Simulation summary

formula & space group & system & functional & remark & electronic density of states near the Fermi level (within about 0.4 eV) [states/eV per atom] \\
\hline
Ta$_2$NbWAl$_{12}$ & Pmmm & neutral W$_{\mathrm{Ta}}$, supercell of 32 atoms & GGA-PBEsol & - & 0.295 \\
Cd$_3$Ag$_3$Sn$_2$ & Pmm2 & - & WC & - & 0.338 \\
AgAu & P4/mmm & - & r²SCAN & - & 0.246 \\
In$_2$GaP$_2$Bi & P3m1 & Ge$_{\mathrm{Bi}}$, 1 of 4 replaced & GGA-PBEsol & - & 0.109 \\
IrCuAl$_4$ & R$\bar{3}$m & Pt$_{\mathrm{Ir}}$, 1 of 4 replaced & GGA-PBEsol & - & 0.371 \\
MnFe3 & P4/mmm & under +1% of biaxial strain in the (001) plane & LDA & doubtful & 1.576 \\
Be2Ta & Fd-3m & - & GGA-PBE & - & 0.649 \\
Pt$_3$SSe$_4$Te & Cm, No. 8 & Bi incorporated on the Se sublattice (BiSe) (site 1 of 4), 1 out of 12 & rev-vdW-DF2 & - & 0.294 \\